Compound	Case	Method	Sc-N distance (bond that the reaction breaks) [Å]	Sc-N Mayer bond order (bond that the reaction breaks)	H-Cl distance (bond that the reaction breaks) [Å]	H-Cl Mayer bond order (bond that the reaction breaks)	Sc-Cl distance (bond that the reaction forms) [Å]	Sc-Cl Mayer bond order (bond that the reaction forms)
the reactant complex of the gas-phase protolysis Sc(Me-amd)Cp2 + HCl → ScCp2Cl + HMe-amd	singlet; HMe-amd: N,N'-dimethylacetamidine, Me-amd: N,N'-dimethylacetamidinate	ωB97X-D3(BJ)	2.20	1.00	1.36	0.83	4.44	0.03